Calculated properties

Crystal  Symmetry  System  Functional  Remark  Result  expt.
PbZnSeTe  R3m  -  GGA-PBEsol  -  hole mass (harmonic mean over directions) 0.507 m_e  -
TiSn2SiO8  P3m1  at 4 GPa  MS2  -  calculated smallest direct gap 3.720 eV  -
NiSn  Pnma  -0.75% uniaxial strain along [001]  GGA-PBEsol  -  lattice constant a 5.912 Å; lattice constant b 3.804 Å; lattice constant c 5.742 Å; density 9.123 g/cm³; mean distance to the nearest neighbour 2.526 Å; shortest distance from Sn to its first shell of neighbours 2.526 Å  -
ordered TiGe0.25Si1.75  C2  +3% uniaxial strain along [001], other dimensions held  rev-vdW-DF2  -  calculated band gap 0.0 eV  -
HfMoCo4  F-43m  -  GGA-PBEsol  -  density 11.56 g/cm³; mean distance to the nearest neighbour 2.480 Å; lattice constant a 6.643 Å; mean distance from the Hf site to its 16 nearest neighbours 2.784 Å  -
ordered Sc0.5Ga0.5N  R-3m  on the lattice of ScInN2  GGA-PBE  -  lowest optical phonon at the zone centre (negative if imaginary) -101.2 cm⁻¹; mean electronic relative permittivity 10.42  -
Cr2Fe2C  P4/mmm  -1% uniaxial strain along [001]  GGA-PBE  doubtful  energy relative to the unstrained cell 2.038 meV/atom; uniaxial stress, positive in tension -5.760 GPa  -
NbSnO4  P2/c  -  GGA-PBEsol  -  mean distance from the Sn site to its 7 nearest neighbours 2.328 Å  -
argutite (GeO2)  -  +1.5% biaxial strain in the (001) plane  GGA-PBE  without LO-TO splitting  highest zone-center phonon 762 cm-1  unstrained GeO2 (rutile, P42/mnm): highest zone-centre phonon = 870 cm⁻¹ (B2g Raman)
ordered Cd0.5Zn0.5S0.75Se0.25  Cm  -  GGA-PBEsol  -  volume 23 Å³/atom  -
MoSiC2  P63mc  -  r²SCAN  -  density of states within about 0.2 eV of the Fermi level 0.308 states/eV per atom  -
La5ScO9  P3m1  -  GGA-PBEsol  -  volume 15 Å³/atom  -